Simulation summary

PET-MAD-S 1.6 (machine-learned potential) gives tetragonal ordered Sc$_{0.5}$Al$_{0.5}$N (P4/mmm) a volume of 10.0 Å³/atom.
SevenNet-0 (machine-learned potential) gives CsNaH2O2 (Pm) a volume of 19.3 Å³/atom.